Simulation summary

With MACE-MPA-0 (machine-learned potential), we obtain for YAu5As (space group P4/mmm) a Voigt–Reuss–Hill shear modulus of 7.04 GPa, a Hill Young's modulus EH of 20.51 GPa, an elastic stiffness coefficient c11 of 94.41 GPa, an elastic stiffness coefficient c12 of 79.51 GPa, an elastic stiffness coefficient c13 of 71.50 GPa and an elastic stiffness coefficient c33 of 91.46 GPa.